compound; system; method; remark; binding energy Eb of the copper 2p3/2 level with respect to the Fermi energy after calibration to one experimental line [eV]; Cu 2p3/2 binding energy shift relative to the substrate peak [eV]
bare Cu(111); "surface Cu atom (bonded to 9 Cu, and to C of the adsorbate; 0.1 Å above the adsorbate-free surface's top heavy atom; one of 3 alike) beside reacted Fe(CO)5 (split into C4FeO4 (on Cu) and CO (on Cu)), coverage 1.14 per nm²"; PBEsol ΔSCF on r²SCAN+rVV10 geometries; "its lab check passed, but had no case like this; other products may be lower"; 933.01; 0.20